formula  functional  r(W-Cl), leaving ligand, reactant geometry [angstrom]  sum of Wiberg-Mayer bond orders to the leaving ligand  relaxed force constant (1/compliance constant) of the scissile bond [N/m]  sum of Bader atomic charges over the leaving ligand in the reactant [e]  bond snapping energy (electronic, unrelaxed fragments) [kJ mol⁻¹]
the gas-phase reaction WF2Cl4 → WF2Cl3 + Cl  PBE0-D3(BJ)  2.277  0.94  243  -0.43  328